formula, space group, system, method, remark, result
CaAuAgIn, F-43m, "(110) surface, 9.8 Å film", PBEsol, -, surface energy γ 0.8 J/m2
MgAg2GeO4(100) surface, I-4, 12.5 Å film, HSE06, -, calculated bandgap 1.8 eV
MgCd2HgTe4, I-42m, "neutral Cd interstitial, 40-atom cell", M06, -, calculated occupied-unoccupied gap 1.170 eV
RhCuSe4, P2/m, -, HSE06, doubtful: it includes the strain energy of another functional's geometry, E_form -0.4 eV/atom
RhSbSe4, -, "substitutional P impurity at the Se site (next to 1 Rh and 2 Sb) in a sheet, 1 in 24", r²SCAN, -, ionisation energy 5.8 eV
Zn6Se5Te, P31m, -, PBEsol, -, calculated maximum gap around the Fermi energy 1.148 eV; calculated occupied-unoccupied gap 1.148 eV
Sn2Ge2SSe7, P3m1, "neutral Se vacancy (site 6 of 7), 36-atom cell", r²SCAN+D3(BJ), -, average displacement of first-nearest-neighbor atoms away from the defect site 0.027 Å; displacement d_max of the most displaced host atom 0.569 Å
IrRhCoCu(11-20) surface, P3m1, 6.6 Å film, optB88-vdW, -, average DOS within approximately ±0.2 eV of the Fermi level 1.275 states/eV per atom; spin polarization near EF -18.48 %; largest on-site spin moment 1.830 Bohr magnetons
Sr3Au2Sn, P4/mmm, -, r²SCAN, -, lowest ω_opt(Γ) (< 0 if imaginary) 43.37 cm^-1
CsRb2Ag3Bi2, R-3m, -, HSE06, -, cell parameter a 6.608 Å; lattice constant c 23.67 Å; ρ 5.817 g/cc; mean nearest-neighbour distance 3.235 Å; mean interatomic distance between bismuth and its 3 nearest neighbouring atoms 2.799 Å
Ag2CuSnS4, I-4, "neutral O in an interstitial position, 32-atom cell", r²SCAN, -, displacement d_max of the most displaced host atom 0.508 Å
delta-Al3Ni2, -, "substitutional Fe impurity at the Ni site, 1 in 18", PBEsol, -, substitution energy E_sub 1.0 eV